Computed values

HSE06 run on 2H-tungsten diselenide, Ni_W (remark: a charge may not be stable; this method missed its lab check) finished: maximum stable charge state, q_max = 1 e, minimum stable charge state = -2 e
r2SCAN run on β-Si3N4 (space group P63/m), interstitial O, net spin 1 μB at charge -1 and 0 μB at charge -2 (remark: one charge is never the lowest (negative U)) finished: total mass-weighted distortion ΔQ (-1/-2) = 6.63 amu^½ Å, maximum atomic displacement between charge states -1 and -2 = 0.84 angstrom
r2SCAN run on TiSi (titanium monosilicide) (space group Pnma, No. 62), freestanding [010]-oriented nanowire, 0.56 nm in diameter,, Ti3Si3 per period, 6 atoms in total (remark: magnetic here, unlike the bulk, perhaps spuriously) finished: density of states at the Fermi level = 0.496 states/(eV atom)
r2SCAN + T-matrix and Boltzmann transport run on zinc-blende GaAs (space group F-43m), Si on As's site, charge -1, no free-carrier scattering, 1e20 defects/cm³ (remark: this method missed its lab check on dopants that give free carriers) finished: average phonon-defect relaxation rate 1/τ at 0.5 THz, mass mismatch only = 0.0048 ns⁻¹, average phonon-defect relaxation rate 1/τ at 1 THz, mass mismatch only = 0.083 ns⁻¹, average phonon-defect relaxation rate 1/τ at 1.5 THz, mass mismatch only = 0.51 ns⁻¹, average phonon-defect relaxation rate 1/τ at 2 THz, mass mismatch only = 2.8 ns⁻¹, average phonon-defect relaxation rate 1/τ at 3 THz, mass mismatch only = 12 ns⁻¹, average phonon-defect relaxation rate 1/τ at 4 THz, mass mismatch only = 3.9 ns⁻¹
r2SCAN run on monoclinic HfO2 (space group P21/c), In on Hf's site next to a vacancy of O, on the O site with 3 Hf neighbours at a mean 2.08 Å, net spin 0 μB at charge +1 and 1 μB at charge 0 (remark: one charge is never the lowest (negative U); such values missed their lab check) finished: reorganisation energy λ for q = +1, starting at the q = 0 equilibrium geometry = 1.33 eV, Huang–Rhys factor in charge state +1, starting from the geometry of charge state 0 = 52, effective vibrational quantum ħΩ at charge +1 along the generalized coordinate Q between charge states +1 and 0 = 22 meV, reorganisation energy λ for q = 0, starting at the q = +1 equilibrium geometry = 1.28 eV, Huang–Rhys factor in charge state 0, starting from the geometry of charge state +1 = 50, effective vibrational quantum ħΩ at charge 0 along the generalized coordinate Q between charge states +1 and 0 = 22 meV
RPBE//r2SCAN+rVV10 run on fully CH3-capped Si(111) (1:1 ratio of CH3 to top-layer Si), etch step (*Si)3Si(CH3) + HF(g) + HF(g) → (*Si)2SiF(CH3) + *SiH + HF(g) (HF breaking the Si-Si back bond, with a second HF as the proton's relay), A_cell = 1.15 nm² (remark: r2SCAN+rVV10 missed its lab check on barriers) finished: Ea (from the adsorbed state) = 2.77 eV, transition-state energy relative to the separated reactants = 2.62 eV, reverse barrier height measured from the adsorbed product state = 1.88 eV, overall energy barrier (largest increase from any state to a subsequent one, including desorption) = 2.77 eV
LAK ΔSCF on r2SCAN geometries run on amorphous In-Ga-Zn oxide (In:Ga:Zn = 1:2:1), In atom (with a share of the trapped electrons; neighbours O at 2.12, 2.17, 2.26 and 2.28 Å; nearest metal Ga at 2.64 Å; 1.74 Å from the defect) at an O vacancy (charge 0; the missing O was bonded to 1 In and 2 Ga; nearest metals Ga at 1.4 Å, In at 1.7 Å, Ga at 2.9 Å, Zn at 3.3 Å and Ga at 3.4 Å) (remark: not checked against measurements; a learned potential made the glass) finished: ΔBE(In 3d) relative to the In mean in the defect-free film = -0.56 eV
one-shot HSE06 on r2SCAN+rVV10 orbitals and geometries run on a free-standing (001) film of 3 cation layers cut from polar orthorhombic (Pca21) Hf0.5Zr0.5O2, polar axis c, Hf and Zr in alternate planes, with 2 H2O taken up on each face and 1 × (H⁺ taken off on the positive face and H⁺ added on the negative face) per 26 Å² cell (remark: not checked against measurements; sensitive to the arrangement of H; the k-mesh can miss a band edge) finished: surface ionization energy at the positive end of the polarization = 6.85 eV, ionization energy of the negative polar surface = 6.38 eV, electron affinity (EA) on the face with positive polarisation charge = 0.96 eV, electron affinity (negative polarization face) = 0.49 eV, calculated bandgap (counting any surface states) = 5.9 eV